Calculated properties

Q: What does ωB97M-V/SMD//B3LYP-D4 give for the transition state in the aqueous cleavage of the Ge-Si bond of Ge(OH)3-SiH3 (a cluster model of SiGe) by water (helped by H3PO4) (3 further explicit waters, etchant at 1 mol/L, direct path with no adduct; at this point: Ge-O forms, Ge-Si breaks and 3 H transfers)?
A: The Ge-Si Wiberg bond order (bond to the leaving group) is 0.10, the IAO net charge q(Ge) of the central atom is 1.76 e, the net atomic charge of the leaving Si from IAO population analysis is -0.26 e and the Wiberg bond index (WBI) for the incipient Ge–O bond is 0.74.

Q: What does CCSD(T)//ωB97X-D3(BJ) give for gaseous TaCl3(NMe2) (name: trichloro(dimethylamido)tantalum) (remark: not checked against measurements)?
A: The vertical ionisation energy (VIE) is 6.79 eV, the adiabatic IE is 6.39 eV and the E(neutral) − E(anion) with both at the neutral equilibrium geometry is 0.51 eV.

Task: estimate the DFT (r2SCAN) result for a free-standing 4.01 nm thick (110) film of RuAl (space group Pm-3m) (19 atomic layers) (remark: this method missed its lab check on elements' work functions).
Answer: work function 4.78 eV

Task: estimate the DFT (r2SCAN) result for an As dangling bond (backed by two Ga and one Al) with added NH2 near the interface of Al2O3 on As-terminated GaAs(001) (1.0 Å into the GaAs from interface 2, the lower As-terminated (001) face of GaAs against Al2O3) (remark: one site in one model; the site was built around H, so may be tight; a lower structure may be missing; the passivant also bonds to other atoms; not checked against measurements).
Answer: energy of the passivation reaction with N$_{2}$ and H$_{2}$ molecules as atom reservoirs, Fermi level at the mid-gap of GaAs, exothermic < 0 -1.09 eV and passivation reaction energy (negative if exothermic) from NH$_{3}$, releasing 1/2 H$_{2}$, Fermi level at mid-gap of GaAs -0.10 eV

Task: estimate the DFT (r2SCAN) result for an O atom (bonded to 1 Ga and 3 Zn; 3.10 Å from the defect) at an O vacancy with one H 3.8 Å away (charge -1; as H on metal; the missing O was bonded to 2 Ga and 1 Zn; the metals nearest to the vacant site are Zn at 1.7 Å, Ga at 1.8 Å, Zn at 2.1 Å, Zn at 2.4 Å and Zn at 2.8 Å) in a-Ga-Zn-O (cation ratio Ga:Zn = 1:2) (remark: not checked against measurements; a learned potential made the glass; metals trap two of the electrons, and in HSE06 such forms are almost never as stable as charge +1; without the cell's charged background, about 0.2 eV higher per unit of positive charge; with the core hole its sign may differ).
Answer: initial-state ΔBE(O 1s) vs. the O mean in the defect-free film -0.33 eV and initial-state ΔBE(O 1s) vs. the same atom without the defect -0.19 eV

Task: estimate the HSE06 ΔSCF result for an O atom (bonded to 1 C at 1.56 Å and 2 Si at 1.71 to 1.76 Å; 1.8 Å from the defect's centre; 0.8 Å into the amorphous SiO2 from the interface) at a Si dangling bond (backed by three C) (charge +1; 0.6 Å into the 4H-SiC from the interface) in a stack of 4H-SiC(1-100) with an overlayer of SiO$_{2}$ (remark: atoms' shifts narrowly missed their lab check; one small model of the interface).
Answer: ΔE$_{B}$(O 1s) referenced to the average line position inside the a-SiO$_{2}$ layer without the defect 2.02 eV

Q: What does transition-state theory on r2SCAN+rVV10 give for the etch step *AlF + *N + HF(g) + H2O(g) → *AlF-F + *N-H + H2O(g), where F is shared with Al (HF splitting its H-F bond over AlF and N, with H2O as the proton's relay) on AlN(10-10) with each surface Al terminated by one F and each surface N by one H (0.93 nm² cell) (remark: not checked against measurements; the products lie above the transition state)?
A: The log10 of the rate constant in s⁻¹ for reaction from the adsorbed state at 25 °C is -25.5, the log10 of the rate constant in s⁻¹ for reaction from the adsorbed state at 250 °C is -10.1 and the log10 of the rate constant in s⁻¹ for reaction from the adsorbed state at 600 °C is -1.9.

Q: What does r2SCAN+rVV10 give for a shorted capacitor of monoclinic (P21/c) Hf0.5Zr0.5O2 (001) between Pt(110) electrodes (8 cation planes thick, ordered alloy, clamped to the polar phase's lattice, twofold axis a along the polar phase's long axis, fcc Pt strained to fit the film, abrupt single-domain model) (remark: not checked against measurements; the electrode is strained by up to 5.7%; an electrode reconstructed)?
A: The zero-field P$_{z}$ of the mid-film structure (cubic fluorite reference) is 0.0 μC cm⁻², the displacement field D in the middle of the film is 0.0 μC cm⁻² and the mid-film strain along the film normal, referenced to bulk with identical in-plane lattice constants is 0.3 %.